Calculated properties

Crystal, Symmetry, Functional, Result
MnFeCo, "Cmcm, orthorhombic", r2SCAN, max. atomic moment 3.42 μB; magnetisation μ0M 2.53 T; absolute DOS spin polarization at EF 58 %; magnetic energy difference ΔE = E_other − EFM (lowest-energy other order) 24 meV per magnetic atom
VSe2, Pa-3, r2SCAN+rVV10, volume per atom 20 Å^3/atom
RbTlFeCrVO₅(PO₄), "C2/m, monoclinic", r2SCAN+U, shear modulus μ 25 GPa; Young's modulus (Y) 62 GPa
La₂MoO₆, "P3̄, trigonal", r2SCAN, formation enthalpy -3.1 eV/atom